DFT results

crystal & case & method & remark & length of the O–Zn bond [Å] & length of the O–Ga bond [Å] & distance from surface O to the bonded Ga atom of the adsorbate [Å] \\
\hline
OH-terminated amorphous InGaZnO$_4$ (6.9 OH nm⁻²) & surface O atom (bonded to Zn and Ga, and to Ga of the adsorbate; 0.6 Å below the adsorbate-free surface's top heavy atom) beside the adsorbed product of the step O-GaEt2* + H2O → O-GaEt(OH)* + C2H6 (earlier: GaEt3 binds at O-H and loses Et as C2H6), at a coverage of 0.86/nm² & r2SCAN+rVV10 & one small patch, and a learned potential made the glass; the surface is metastable, as it has a lower form; the product may have lower forms & 1.88 & 1.96 & 1.84 \\